Simulation summary

GGA-PBE gives W2TeMoO12 (Pmmm) (remark: doubtful: it includes the strain energy of another functional's geometry) an energy of mixing from W3MoO12 and Te3MoO12 in the P4/mmm structure of -19.53 meV/atom.